First-principles data

SiF2 adsorbate on the clean (0001) surface of ruthenium, coverage 0.99 per nm², intact by rev-vdW-DF2 -> d_min(Si_ads-Ru_surf) 2.39 Å
Si2H6 adsorbed on Ru/Si-terminated CsCl-type RuSi(110) by rev-vdW-DF2 (remark: an adsorbate has partly split) -> d_min(Si–Ru), adsorbate Si to surface Ru 2.43 Å, d_min(H–Ru), adsorbate H to surface Ru 1.72 Å, longest Si-H bond length in the adsorbate 1.74 Å, Si–Si bond length in the adsorbate 2.88 Å